Computed values

Task: estimate the r2SCAN+rVV10 result for the etch step (*O)3SiF + ClF3(g) → (*O)2SiF2 + *OClF2 (ClF3 breaking the Si-O back bond) on amorphous SiO2 with 4.1 OH per nm² (at the Si that starts bonded to F at 1.59, O at 1.60, O at 1.61 and O at 1.63 Å, whose 1.63 Å bond breaks, 1.45 nm² cell) (remark: one patch of a glass that a learned potential made; one site of one small amorphous model; the reference surface relaxed to a lower form; the surface is metastable, as it has a lower form).
Answer: vibrational zero-point correction to ΔE‡ with respect to the pre-reaction adsorption complex -0.02 eV, vibrational zero-point correction to the saddle-point energy relative to the infinitely separated reactants 0.01 eV, ZPE correction to E_ads (before reaction) 0.03 eV and zero-point energy correction to the reaction energy relative to the separated reactants 0.01 eV

Q: What does r2SCAN+rVV10 give for the etch step (*Si)2(*SiH)SiH + H2(g) → (*Si)2SiH2 + *SiH2 (H2 breaking the Si-Si dimer bond) on Si(100)-(2×1), with one H on each dimer atom (1.18 nm² cell)?
A: The change in zero-point energy from the adsorbed state to the transition state is 0.00 eV, the change in zero-point energy from the separated reactants to the transition state is 0.05 eV, the zero-point energy correction to the pre-reaction adsorption energy is 0.04 eV and the ZPE correction to the reaction energy (separated reactants → product) is 0.14 eV.